{"formula": "monoclinic Co3Cu4Pt", "sg": "No. 10", "case": "under biaxial strain of +1.6% in the (001) plane", "xc": "PBEsol", "density of states within about 0.2 eV of the Fermi level [states/eV per atom]": 0.987, "spin polarisation near the Fermi level [%]": -62.84, "largest spin moment on one atom [μB]": 1.717, "energy relative to the unstrained cell [meV/atom]": 2.936, "mean in-plane stress, positive in tension [GPa]": 2.437}